Task: estimate the rev-vdW-DF2 result for IrF6* on H-precovered Ir(211), 5.5 H nm⁻² (surface cell area 1.09 nm²) (remark: this method missed its lab check on clean surfaces; an adsorbed state may be short-lived; it binds differently on the clean surface).
Answer: change in E_ads with respect to the pristine surface (positive = less strongly bound) 0.86 eV